Simulation summary

PET-OMAD-S (machine-learned potential) gives the (10-10) surface of Sc3RuPt2 (P-3m1) (11.8 Å film) a surface energy γ of 1.71 J/m². HSE06 hybrid DFT predicts that a (0 0 1)-oriented surface of orthorhombic Mg2 Pd1 Y1 (Cmcm, #63) (12.4 Å slab) (remark: doubtful: it includes the strain energy of another functional's geometry) has a surface energy γ of 0.96 J/m². HSE06 hybrid DFT gives 1T-PdSe2 (P-3m1, #164) a near-Fermi-level density of states (DOS, window half-width ≈ 0.2 eV) of 0.297 states/eV per atom and an average Fermi velocity of 5.321 10⁵ m/s. optB88-vdW gives a (001)-cut slab of Ni1 Si1 (~11 Å thick, outermost Ni replaced by Pt) a workfunction of 4.92 eV. HSE06 hybrid DFT predicts that a neutral P antisite on the Al site in NiAs-type AlP (P63/mmc, #194) (72-atom host supercell) has a near-Fermi-level density of states (DOS, window half-width ≈ 0.4 eV) of 0.091 states/eV per atom. BEEF-vdW predicts that rhombohedral Ba1 Ga4 Pt2 Rh1 (R-3m, #166) has a near-Fermi-level density of states (DOS, window half-width ≈ 0.2 eV) of 0.490 states/eV per atom. HISS predicts that a neutral Pd antisite on the Ga site (site 3 of 3) in tetragonal Au1 Ca2 Ga4 Pd3 (P-4m2, #115) (30-atom host supercell) has a near-Fermi-level density of states (DOS, window half-width ≈ 0.4 eV) of 0.362 states/eV per atom. HSE06 hybrid DFT gives W substituting for Cd in chalcopyrite CdSnAs2 (I-42d) (1 in 8) a calculated energy gap between occupied and unoccupied states of 0.000 eV. r²SCAN+SOC gives a (0 1 0)-oriented surface of monoclinic As1 Cs1 Zn1 (C2/m, #12) (8.3 Å slab) a VBM depth below vacuum of 2.55 eV. HSE06 hybrid DFT gives a neutral Ba monovacancy in orthorhombic Ba1 Ge2 Sr1 (Pmc21, #26) (32-atom supercell, elemental reference states) (remark: doubtful: it includes the strain energy of another functional's geometry) a formation energy of 2.14 eV. DFT-LDA gives Sb on the Te site (site 1 of 4) in rhombohedral Cd4 S1 Te4 Zn1 (R3m, #160) (site fraction 1/16) (remark: doubtful: the moment doesn't fit the electron count, so bands are partly filled on this k-mesh) a total spin magnetic moment of the cell of 0.556 μ_B and a largest atomic spin magnetic moment of 0.240 μ_B. DFT (PBEsol) predicts that a (100)-cut slab of C1 N2 Sc6 (film thickness ~14 Å, plane indexed on the ordered lattice) has a workfunction of 2.83 eV. r²SCAN+D3(BJ)-ATM gives Mo on the Ti site in cubic Au1 H3 Ti3 (Pm-3n, #223) (site fraction 1/12) a substitutional energy of 1.31 eV. PBEsol+SOC predicts that a neutral Sr antisite on the La site in trigonal Ca4 La1 Sr2 (P3m1, #156) (28-atom supercell, elemental reference states) has a formation energy of 0.02 eV. TM predicts that a (11-20)-oriented surface of rhombohedral As1 Hg1 Sb1 (R3m, #160) (9.7 Å slab) has a calculated minimum direct energy gap of 0.314 eV. DFT (PBEsol) predicts that the (100) surface of Au2Cu2SnBi (I4mm) (6.3 Å film) has a workfunction of 4.49 eV. PET-OMat-S (machine-learned potential) predicts that a neutral Sb monovacancy in orthorhombic Au1 K2 Sb1 (Cmcm, #63) (32-atom supercell, elemental reference states) has a formation energy of 2.16 eV. r2SCAN meta-GGA predicts that CePd2Al3In5 (Cm) has an atomic volume of 21.1 Å^3/atom. HSE06 hybrid DFT gives the (110) surface of CaHf4Zn5 (P4/mmm) (4.7 Å film) a near-Fermi-level density of states (DOS, window half-width ≈ 0.2 eV) of 0.700 states/eV per atom. DFT (PBEsol) predicts that Cu substituting for Co in MgTl2CoF6 (Fm-3m) (1 in 4) has a near-Fermi-level density of states (DOS, window half-width ≈ 0.4 eV) of 0.389 states/eV per atom and a largest atomic spin magnetic moment of 2.712 μ_B. MS-PBEl gives a (110)-cut slab of Ag1 Au1 Ca1 Sr1 (around 8 Å in thickness) a workfunction of 2.55 eV. r²SCAN-L gives Sn3Ge3Si2 (R3m) a near-Fermi-level density of states (DOS, window half-width ≈ 0.4 eV) of 0.143 states/eV per atom. TASK gives a (10-10)-oriented surface of trigonal Ca1 Cd1 Cs2 I6 (P-3m1, #164) (21.4 Å slab) an E_vac − E_CBM of 2.07 eV. PET-OMAD-S (machine-learned potential) predicts that tetragonal Cu2 Ge1 In1 La1 (P4/nmm, #129) has an elastic stiffness coefficient c44 of 45.12 GPa, an isotropic Poisson ratio (VRH) of 0.292, a longitudinal acoustic velocity (polycrystalline average) of 4.140 km/s, a polycrystalline transverse sound velocity of 2.242 km/s and a θ_D^el of 279.2 K.